Simulation summary

Q: What does ωB97X-D3(BJ) give for gaseous Al(CH2SiMe3)Cl2⁻ (doublet, anion of: dichloro(trimethylsilylmethyl)aluminium)?
A: The Hirshfeld charge on the Al atom is 0.12 e, the Hirshfeld charge on the trimethylsilylmethyl ligand is -0.43 e, the Hirshfeld charge on each Cl atom is -0.35 e, the Hirshfeld spin population on the Al atom is 0.75, the Hirshfeld spin population on the trimethylsilylmethyl ligand is 0.11 and the Hirshfeld spin population on each Cl atom is 0.07.

Task: estimate the HSE06 (relaxed in HSE06) + transition-state theory with r²SCAN prefactors result for an O vacancy in amorphous Ga-Zn oxide (Ga:Zn = 1:5) (150-atom sample no. 1) (remark: a learned potential made the glass; not checked against measurements; the highest saddle's energy is only estimated).
Answer: log10 of the defect's diffusivity in cm²/s (at 100 °C, Fermi level at the conduction band minimum, with trapping at charge 0) -21.5, log10 of the defect's diffusivity in cm²/s (at 200 °C, Fermi level at the conduction band minimum, with trapping at charge 0) -17.3, log10 of the defect's diffusivity in cm²/s (at 300 °C, Fermi level at the conduction band minimum, with trapping at charge 0) -14.6 and log10 of the defect's diffusivity in cm²/s (at 400 °C, Fermi level at the conduction band minimum, with trapping at charge 0) -12.7

Task: estimate the DFT (LDA) result for Si-substituted rutile TiO2 (1 Si_Ti per 8-f.u. cell) (monodomain C2/m phase under (110) epitaxial strain of -2%, referred to ideal rutile axes a ≤ b, fixed-strain response at 0 K) (remark: the same calculation in r2SCAN+rVV10 missed its lab check; for one orientation of the dopants; undoped rutile TiO2 comes out much too soft).
Answer: lowest principal static permittivity 39.2, middle principal static permittivity 56.0 and highest principal static permittivity 59.4

Q: What does DFT (r2SCAN) give for V_O near the m-HfO2(001)/a-SiO2 interface (layer: amorphous SiO2, distance from interface 1: 4.8 Å, bonded atoms: 2 Si) (remark: one site in one model; the same calculation in HSE06 missed its lab check)?
A: The effective correlation energy U (charge +1) is -0.44 eV.

Q: What does r²SCAN ΔSCF on r²SCAN+rVV10 geometries give for a C atom (in C12H15HfS; bonded to H, 2 C and Hf; one of 8 alike) of the adsorbed product of the step O-Hf(MeCp)2(OMe)* + H2S → O-Hf(MeCp)2(SH)* + MeOH (earlier: Hf(MeCp)2Me(OMe) binds at O-H and loses Me as CH4) on low-cristobalite SiO2 (101) facet terminated by single silanols at 4.9/nm² (0.61 nm⁻² coverage) (remark: its lab check passed, but had no case like this; the product may have lower forms)?
A: The core-level C 1s binding energy (from the vacuum level of the adsorbate-free surface, calibrated to one measured line) is 290.19 eV.

Task: estimate the PBEsol ΔSCF on r²SCAN geometries result for the vacancy-H pair (V_O–H_i) in bixbyite In2O3 (charge +1, atom: O with 4 In at 2.11 to 2.28 Å, 2.7 Å from the defect) (remark: such values missed their lab check; the H fills the vacancy).
Answer: core-level O 1s binding-energy shift (relative to the perfect crystal) 0.59 eV

Q: What does DFT (r2SCAN) give for layered hexagonal (held flat) AlN (clamped to the wurtzite phase's (0001) plane at +3% biaxial strain) (remark: not checked against measurements)?
A: The lattice constant a is 3.200 Å and the lattice constant c is 4.257 Å.

Q: What does PBEsol on rescaled r²SCAN geometries give for a free-standing (0001) slab, 2.41 nm thick, of WC (space group P-6m2, hexagonal) (17-atomic-layer slab, W termination on both surfaces, 300 K, current ∥ [1-100]) (remark: not checked against measurements)?
A: The ballistic conductance per width (Fermi level shifted by -0.2 eV) is 13.9 G₀/nm, the ballistic conductance per width (Fermi level shifted by -0.1 eV) is 11.7 G₀/nm, the ballistic conductance per width (Fermi level shifted by +0.1 eV) is 9.96 G₀/nm and the ballistic conductance per width (Fermi level shifted by +0.2 eV) is 8.69 G₀/nm.

Task: estimate the PBE0-D3(BJ)//ωB97X-D3(BJ) result for the gas-phase dissociative electron attachment e⁻ + SnMeBr3 → SnBr3⁻ + CH3 (remark: not checked against measurements).
Answer: thermochemical threshold energy at 0 K -1.25 eV

Task: estimate the r²SCAN-D4//ωB97X-D3(BJ) result for gaseous PtH⁺ (singlet, cation of: platinum monohydride) (remark: the ion may have a lower form).
Answer: electronic energy of the triplet relative to the singlet 0.05 eV

Q: What does rev-vdW-DF2 give for CHCHCHCHCH on Ni/Si-terminated NiSi(111)?
A: The net Bader charge on the adsorbate is -2.72 e, the work function change on adsorption (one adsorbate per 1.16 nm²) is -0.48 eV and the highest harmonic wavenumber of the adsorbate is 3043 cm-1.

Task: estimate the r²SCAN+rVV10//rev-vdW-DF2 result for AlH2(N(CH3)2)(a) → AlH(N(CH3)2)(a) + H(a) on tungsten(110) (remark: this method puts whole depositions too far uphill).
Answer: reaction energy (each species adsorbed separately) -0.23 eV

Q: What does LAK on r²SCAN geometries give for a Ga atom (bonded to 4 O; 3.95 Å from the defect) at interstitial H (charge -1; as H on metal; nearest metals Ga at 1.7 Å, Ga at 1.8 Å, Ga at 2.5 Å, In at 2.8 Å and Ga at 3.2 Å) in amorphous InGaZnO4 generated with a cooling rate of 270 K/ps (remark: such values missed their lab check; a learned potential made the glass; usually not the lowest form at this charge; includes a lasting rearrangement of the glass)?
A: The quadrupole coupling C_Q of ⁷¹Ga is 20.9 MHz.

Task: estimate the scalar-relativistic LDA result for an isolated neutral Co–Y atom pair (lowest-energy electronic solution found, head-on encounter, energy as ECM) (remark: not checked against measurements).
Answer: distance of closest approach (at 1000 eV) 0.590 Å and distance of closest approach (at 3000 eV) 0.4105 Å

Task: estimate the B3LYP-D4/C-PCM result for the aqueous acid etch step on an oxidized Zr nitride surface (cluster ZrF3-NHZr(OH)3, Zr-N bond hydrolyzed with H3O⁺) (1 M etchant, +3 explicit H2O, hydrolytic cleavage) (remark: this method missed its lab check; the metal has fewer neighbors than in many solids, so may react far more easily than its film; the metal may hold too few waters; ωB97M-V's barriers on metals are below measured ones; forms with a further bridge, which can be much lower, were left out).
Answer: Gibbs energy rise at 25 °C (between the two points that set ωB97M-V's barrier) 60.9 kJ/mol

Q: What does transition-state theory on ωB97M-V//PBE0-D3(BJ) give for the gas-phase reaction BCl2(NHEt) → BHCl2 + HN=CHMe (remark: not checked against measurements)?
A: The log10 of the high-pressure rate constant in s⁻¹ (200 °C) is -13.9, the log10 of the high-pressure rate constant in s⁻¹ (300 °C) is -9.2 and the log10 of the high-pressure rate constant in s⁻¹ (400 °C) is -5.9.

Task: estimate the r²SCAN+rVV10 result for a vacuum-separated Hf0.5Zr0.5O2 (001) slab containing 12 cation planes and constructed from the non-centrosymmetric orthorhombic structure (space group Pca2_1) (polar c axis, alternating Hf/Zr planes, 1 × (F⁻ added to the positive face, O → F on the negative face) per 26 Å² surface cell) (remark: not checked against measurements).
Answer: spacing between cation layers 1 and 2 (counted from the polarization's positive face) 2.392 Å, spacing between cation layers 2 and 3 (counted from the polarization's positive face) 2.511 Å, spacing between cation layers 3 and 4 (counted from the polarization's positive face) 2.516 Å, spacing between cation layers 4 and 5 (counted from the polarization's positive face) 2.526 Å, spacing between cation layers 5 and 6 (counted from the polarization's positive face) 2.527 Å and spacing between cation layers 6 and 7 (counted from the polarization's positive face) 2.528 Å

Task: estimate the HSE06 on r²SCAN geometries result for an O atom (bonded to 3 In; 2.90 Å from the defect) at an O vacancy (charge +2; the missing O was bonded to 1 In, 1 Ga and 1 Zn; nearest metals Zn at 2.2 Å, In at 2.2 Å, Ga at 2.3 Å, Zn at 3.3 Å and In at 3.4 Å) in amorphous multicomponent oxide with In, Ga and Zn cations in a mole ratio of 4:2:3 (remark: such values missed their lab check; a learned potential made the glass; the sign means little, as η is near 1).
Answer: quadrupole coupling C_Q of ¹⁷O 5.31 MHz

Q: What does PBE0-D3(BJ) on r²SCAN+rVV10 geometries give for the reaction P=O + NH3 → P(NH2)-OH of one molecule with one P=O bond in borophosphosilicate glass with three B and two P to 14 Si (modelled as Si28B6P4O75) (lowest found in a search over such bonds) (remark: the same calculation in r2SCAN+rVV10 missed its lab check on reaction energies; the glass is a bond-switching model)?
A: The reaction energy (from the free gas and the empty glass, negative if favourable) is -0.24 eV.

Q: What does RPBE give for a regular Si-O bond near the interface of orthorhombic Hf0.5Zr0.5O2(100) on amorphous SiO2 (0.6 Å into the amorphous SiO2 from interface 1, total charge 0, reaction: Si-O + H2 → Si-H + H-O) (remark: one path at one site in one model; may include a change elsewhere in the stack; not checked against measurements)?
A: The forward barrier is 2.73 eV, the reverse barrier is 0.60 eV and the reaction energy (final less initial state) is 2.13 eV.

Q: What does r²SCAN ΔSCF on HSE06 geometries give for an Al atom (bonded to 6 O at 1.85 to 2.04 Å; 2.5 Å into the amorphous Al2O3 from the interface) in a stack of Al2O3 on InGaZnO4 (both amorphous) (remark: atoms' shifts narrowly missed their lab check; one small model of the interface; the frozen core made Al's shifts 12% off in test molecules)?
A: The core-level Al 2p binding-energy shift (relative to the mean line inside the amorphous Al2O3) is -0.14 eV.

Q: What does r²SCAN+rVV10 give for a free-standing (001) film of 6 cation layers cut from polar orthorhombic (Pca21) ZrO2 (polar axis c, with 1 × (O replaced by N on the positive face and O replaced by F on the negative face) per 27 Å² cell) (remark: not checked against measurements)?
A: The effective coordination number in cation layer 1 (counted from the polarization's positive face) is 5.1, the effective coordination number in cation layer 2 (counted from the polarization's positive face) is 6.7, the effective coordination number in cation layer 3 (counted from the polarization's positive face) is 6.7, the effective coordination number in cation layer 4 (counted from the polarization's positive face) is 6.8, the effective coordination number in cation layer 5 (counted from the polarization's positive face) is 6.6 and the effective coordination number in cation layer 6 (counted from the polarization's positive face) is 5.7.

Q: What does RPBE give for a regular Hf-O bond near the interface of amorphous HfO2 on monolayer WS2 (2.2 Å into the amorphous HfO2 from interface 1, total charge 0, reaction: Hf-O + H2 → Hf-H + H-O) (remark: one path at one site in one model; not checked against measurements)?
A: The forward barrier is 0.52 eV, the reverse barrier is 0.09 eV and the reaction energy (final less initial state) is 0.43 eV.

Q: What does LC-ωPBE-D3(BJ)/SMD//B3LYP-D4 give for the breaking of the Si-N bond by HF2⁻(aq) in SiN_x modeled as the cluster SiF3-NH2 (microsolvated by 3 extra waters, 1 mol/L etchant, associative route, not the most favorable path found) (remark: this method missed its lab check; rough, as a constrained structure stands in for a saddle; ωB97M-V's Si-N barriers are far below those from measured etch rates)?
A: The Gibbs energy barrier at 25 °C (largest rise from the reactants or any minimum reached first) is 65.8 kJ/mol.

Task: estimate the DFT (r2SCAN) result for Cu (space group Fm-3m, cubic) ((111)[-1-12] shear loading, all other σij = 0).
Answer: stiffness of the softest long-wavelength acoustic wave (at 7% shear strain) 11.7 GPa and stiffness of the softest long-wavelength acoustic wave (at 10.5% shear strain) 4.2 GPa

Task: estimate the transition-state theory on r²SCAN+rVV10 result for one HF molecule in Si28B24N54C8H10 model of amorphous SiBCN with 8 at.% hydrogen (remark: not checked against measurements; the glass is a bond-switching model; for the intact gas, which may also react with the glass; may be too low, as a cell with no path isn't counted; uncertain by an order of magnitude or more; a real film may be far more permeable; in some cells the gas reacts beyond the saddle).
Answer: log10 of the permeability in mol/(m s Pa) (dilute gas, 200 °C, median over 3 cells) -13.8 and log10 of the permeability in mol/(m s Pa) (dilute gas, 400 °C, median over 3 cells) -14.1

Q: What does r²SCAN+rVV10 give for the reaction [C5H7O2]* + Mo(C6H6)2 → [C5H7O2]Mo(C6H6)* + C6H6 at a full inhibitor layer of acetylacetone (enol) (bound by Hacac → C5H7O2* + ½ H2; 3.3 per nm²) on clean Mo(110) (supercell area of 1.54 nm²) (remark: not checked against measurements; from a constrained structure, not a true saddle; the true top may be higher)?
A: The activation barrier (from the adsorbed state) is 1.64 eV.

Task: estimate the r²SCAN+rVV10//rev-vdW-DF2 result for the conversion of surface-bound SiH2OC(CH3)(CHC(CH3)(O)) to surface-bound SiHOC(CH3)(CHC(CH3)(O)) plus one H adatom on the silicon-terminated (011) face of IrSi (b the shortest axis, c the longest) (remark: not checked against measurements).
Answer: reaction energy (each species adsorbed separately) -0.33 eV

Task: estimate the r²SCAN+rVV10 result for HfI4 adsorbed on a full inhibitor layer of ethanol (bound by EtOH → C2H5O* + ½ H2; 5.7 per nm²), less one molecule per cell, on clean Ru(0001) (supercell area of 1.57 nm²) (remark: it binds more strongly between the inhibitors).
Answer: shortest distance from the molecule's Hf to an inhibitor's H 3.17 Å, height of the precursor's Hf above the undisturbed layer's top heavy atom 3.3 Å and net Bader charge of the adsorbed molecule -0.01 e

Task: estimate the DFT (r2SCAN) result for the Si-F pair (Si_Ge–F_i) in Ge (experimental lattice constants, q = -1) (remark: such values missed their lab check; one k-point can split like atoms by about 0.3 eV).
Answer: initial-state Ge 2p binding-energy shift from the perfect crystal (mean over 3 atoms 2.4 Å from the defect's centre) -0.48 eV, initial-state Ge 2p binding-energy shift from the perfect crystal (mean over 3 atoms 3.1 Å from the defect's centre) -0.26 eV, initial-state Ge 2p binding-energy shift from the perfect crystal (one atom 3.4 Å from the defect's centre) -0.46 eV, initial-state Ge 2p binding-energy shift from the perfect crystal (mean over 3 atoms 3.6 Å from the defect's centre) -0.23 eV, initial-state Ge 2p binding-energy shift from the perfect crystal (mean over 4 atoms 4.2 Å from the defect's centre) -0.22 eV and initial-state Ge 2p binding-energy shift from the perfect crystal (mean over 3 atoms 5.4 Å from the defect's centre) -0.27 eV

Q: What does hybrid DFT (HSE06) give for interstitial oxygen in amorphous indium gallium zinc oxide (In:Ga:Zn = 2:3:1) (EF = Ec, μ = ½E(O2), O_a–O_b peroxo species when q = 0, r(O_a–Ga) = 1.97 Å, r(O_a–In) = 2.33, 2.58 Å, r(O_b–In) = 2.29, 2.43 Å) (remark: a learned potential made the glass; not checked against measurements, and a related check on crystals missed; a single hole may be bound too weakly; one site in one model)?
A: The formation energy (charge -1) is 0.05 eV.

Task: estimate the optB88-vdW//rev-vdW-DF2 result for the reaction CH3CH2CHC* → CH3CHCHC* + H* on Si-terminated CoSi2(111) (remark: not checked against measurements).
Answer: reaction energy (each species adsorbed separately) 0.12 eV